Calculations on LiZn2Al2 in P4/nmm with GGA-PBEsol yield an E_f of 0.02 eV per atom. With GGA-PBEsol, we obtain for a sheet of Sn3GeSSe7 (-1% biaxial strain in its plane) a computed bandgap of 0.41 eV. With rigid-ion Morse (force field), we obtain for ZnAl2O4 spinel in Fd-3m (+1.5% uniaxial strain along [111]) an energy difference ΔE with respect to the unstrained lattice of 2.118 meV/atom and a σ (uniaxial, tension positive) of 4.867 GPa. Calculations on Zn3SSe2 in P3m1, no. 156 (+1% axial strain along [1-100] at fixed cross-section) with HSE06@PBE yield a computed bandgap of 2.42 eV.